DFT results

Within DFT-r2SCAN, the (101) facet of Al4C2SeS (space group No. 82) (remark: may be polar) is found to have an E_surf of 1.7 J/m^2. Within DFT-r2SCAN, the (103) surface of MgCd3Se4 (space group I-42m) is found to have an E_surf of 0.6 J/m^2. The (0001) facet of Ta5Ga2C3 (space group No. 166) was studied in DFT-r2SCAN, where its E_surf equals 2.5 J/m^2. The (11-22) facet of Sc5Si3 (space group No. 193) was studied in DFT-r2SCAN, where its E_surf equals 1.5 J/m^2.